First-principles data

Calculations on TaNbP2 (Pc) (Pc order with 75% unlike pairs) with DFT-PBEsol yield a relative energy taking the Pc atomic ordering with 38% unlike-species pairs as zero of -0.106 meV atom⁻¹.